a free-standing (110) film of 8 cation layers cut from polar orthorhombic (Pca21) HfO2, polar axis c, with 3 H2O taken up on each face per 36 Å² cell / r²SCAN on r²SCAN+rVV10 geometries (remark: not checked against measurements; sensitive to the arrangement of H) / absolute difference in E_vac between the top and bottom surfaces 0.01 eV
gas-phase dissociation TeH(NEtMe) → Te(NEtMe) + H / PBE0-D3(BJ)//ωB97X-D3(BJ) (remark: not checked against measurements) / bond dissociation energy at 0 K 2.42 eV
the aqueous cleavage of the Ge-O bond of GeCl(OH)2-OGeH3 (a cluster model of GeO2) by HF, 3 further explicit waters, etchant at 1 mol/L, associative path / B3LYP-D4/C-PCM (remark: this method missed its lab check) / Gibbs free energy at 25 °C of the upper point relative to the lower point (points taken from the ωB97M-V barrier) 30.8 kJ mol⁻¹
Si₃Ge:Ga (P-4m2, [Ga] = 7.5×10²⁰ cm⁻³, 6.25% of Ge sites), chemically ordered alloy, periodic neutral impurities, r2SCAN lattice of the undoped host, spin-orbit coupling neglected / r2SCAN meta-GGA (remark: not checked against measurements) / relative band velocity at EF (doped/undoped, with the dopant-array band-folding correction) 1 / spectral weight of the band crossing EF after unfolding 94 % / Ga contribution to the band at the Fermi level 4.9 % / pre-doping band weight on the replaced atom at EF 2.1 %
one added water molecule (whole or as two hydroxyls) in amorphous In-Ga oxide (In:Ga = 1:2), charge 0, as two hydroxyls, with O bonded to Ga at 1.85 Å, Ga at 1.87 Å, and O bonded to In at 2.18 Å, In at 2.22 Å, Ga at 2.25 Å / r2SCAN meta-GGA (remark: a learned potential made the glass) / harmonic frequency of the defect's highest localized mode with the host clamped 3497 1/cm / ⟨q_Bader⟩ of those O atoms -1.31 e
non-polar Pbcn phase of ZrO₂ with 6.25% of the cations replaced by In and 6.25% by Ta, relaxed lattice parameters and positions (zero stress), one Zr₂₈In₂Ta₂O₆₄ SQS, no configurational averaging / r²SCAN+rVV10 (remark: not checked against measurements) / smallest pseudocubic lattice constant 5.001 angstrom / intermediate edge length of the pseudocubic cell 5.185 angstrom / long-axis lattice parameter of the pseudocubic cell 5.639 angstrom
second transition state in the aqueous cleavage of the Si-O bond of Si(OSiH3)(OH)2-OSiH3 (a cluster model of SiO2) by water (helped by H2PO4⁻), 3 further explicit waters, etchant at 1 mol/L, associative path; at this point: H transfer / ωB97M-V/SMD//B3LYP-D4 / Si-O WBO (bond to leaving group) 0.54 / intrinsic atomic orbital partial charge on the central silicon atom 1.85 e / IAO charge on the leaving O -1.01 e
intermediate of the gas-phase ligand exchange Ir(Me-amd)(CO)2 + BH3 → IrH(CO)2 + BH2N(C(CH3)(NCH3))(CH3), singlet, with both the old and the new bonds; Me-amd: N,N'-dimethylacetamidinate / ωB97M-V//ωB97X-D3(BJ) (remark: not checked against measurements) / 298 K enthalpy referenced to the isolated reactants -226.9 kJ mol⁻¹
a-In–Ga–Zn–O with cation ratio In:Ga:Zn = 2:1:1, O atom (neighbours In at 2.01 Å (which has 4 O), In at 2.09 Å (5 O), In at 2.12 Å (5 O)), quenched sample no. 1, free of defects, convolved with a 1 eV broadening function, energies calibrated on the observed peak of ZnO / r²SCAN with a full core hole (remark: such values missed their lab check; a learned potential made the glass) / O K-edge XANES onset energy at σ = 0.25 Mb 531.24 eV / O K-edge absorption centroid position in the 528–548 eV window 538.21 eV / X-ray absorption peak energy Ep (O K edge, 1st of 2 peaks) 532.5 eV / photon energy of O K-edge absorption peak 2 of 2 537.8 eV
gas-phase reaction InCl2(OSiH3) → InCl(OSiH3) + Cl / r²SCAN-D4//PBE0-D3(BJ) (remark: not checked against measurements) / bond-breaking enthalpy at 298 K 353.1 kJ mol⁻¹
Hf₀.₅Zr₀.₅O₂ in the monoclinic P21/c phase with cation-site fractions of 6.25% Y and 3.12% Ge and a compensating O-site vacancy fraction of 1.56%, relaxed lattice parameters and positions (zero stress), one Zr₁₅Hf₁₄Y₂GeO₆₃ SQS, no configurational averaging / HSE06 hybrid DFT (remark: not checked against measurements) / average high-frequency dielectric constant ε∞ 4.29
a-In–Ga–Zn–O with cation ratio In:Ga:Zn = 1:1:2, O atom (bonded to 2 In, 1 Ga and 1 Zn; 3.03 Å from the defect) at an O vacancy holding two H (charge 0; as two H on metals; the missing O was bonded to 1 In, 1 Ga and 2 Zn; nearest metals In at 1.9 Å, Zn at 2.4 Å, Zn at 2.4 Å, Ga at 2.7 Å and Zn at 3.4 Å) / r2SCAN meta-GGA (remark: such values missed their lab check; a learned potential made the glass; includes a lasting rearrangement of the glass) / ¹⁷O C_Q -3.84 MHz / quadrupolar asymmetry parameter ηQ 0.43